DFT results

We ran r2SCAN+D3(BJ) on a neutral vacancy on the silicon sublattice (V(Si)) (site 2 of 5) in C7 Si5 (Pmm2) (in the silicon-rich limit, using a cell of 48 atoms) and found that its E_f is -0.85 eV.
When a neutral K-on-Tl antisite in KTlS (P21/m) (36-atom cell, from the pure elements) is calculated with DFT-HSE06, the E_f is -0.89 eV.
We ran r2SCAN+D3(BJ) on a neutral Sr vacancy in SrMg2In6 (Immm) (36-atom cell, from the pure elements) and found that its E_f is 2.62 eV.
When a neutral vacancy on the phosphorus sublattice (V(P)) (site 4 of 5) in Al2 As2 Ga5 P5 (Cm) (28-atom simulation cell, with respect to the elemental phases) is calculated with DFT (LDA) (remark: doubtful: it includes the strain energy of another functional's geometry), the E_f is 3.74 eV.
When a neutral vacancy on the nickel sublattice (V(Ni)) in Co1 Ni1 Si2 Ti2 (Pmc21) (24-atom simulation cell, with respect to the elemental phases) is calculated with r2SCAN+rVV10 (remark: doubtful: it includes the strain energy of another functional's geometry), the E_f is 2.63 eV.
When a neutral indium-on-aluminum antisite (In(Al)) in Al3 As6 Ga1 In2 (P31m) (36-atom simulation cell, with respect to the elemental phases) is calculated with DFT-HSE06 (remark: doubtful: it includes the strain energy of another functional's geometry), the E_f is 0.53 eV.
When a neutral vacancy on the lithium sublattice (V(Li)) (11-fold site) in α-lithium antimonide (+2.4% biaxial (0001) strain, 24-atom supercell, Sb-rich conditions) is calculated with SCAN (remark: doubtful: it includes the strain energy of another functional's geometry), the E_f is 0.88 eV.
We ran r2SCAN+rVV10 on a neutral vacancy on the lead sublattice (V(Pb)) (site 3 of 3) in Cd1 Pb1 S2 (P1) (24-atom simulation cell, with respect to the elemental phases) and found that its E_f is 2.58 eV.
When a neutral Hf vacancy (site 1 of 2) in Hf3Si (I4/mmm) (36-atom cell, Hf-rich) is calculated with DFT-PBEsol, the E_f is 1.59 eV.
We ran DFT-r2SCAN on a neutral titanium-on-copper antisite (Ti(Cu)) in Cu1 Pd1 Rh1 Ti1 (Pmmm) (32-atom simulation cell, with respect to the elemental phases) and found that its E_f is 0.27 eV.
We ran r2SCAN+D3(BJ) on a neutral vacancy on the mercury sublattice (V(Hg)) in Hg1 P2 (P-3m1) (in the phosphorus-rich limit, using a cell of 27 atoms) and found that its E_f is 0.51 eV.
When a neutral oxygen interstitial defect (O(i)) in Mg4 Ni1 Rh1 (I422) (24-atom simulation cell, with respect to the elemental phases) is calculated with AM05 (remark: doubtful: it includes the strain energy of another functional's geometry), the E_f is -3.51 eV.